Computed values

We ran r²SCAN+SOC on the neutral Sn vacancy (VSn) in Ti₂NbSn in No. 123 (32 atoms per supercell, pure elements as reference) and found that its defect formation enthalpy ΔHf is 4.16 eV.
When In₂Si₂O₇ in No. 12 is calculated with DFT (PBEsol), the average distance d_avg from In to the 6 nearest atoms is 2.175 Å.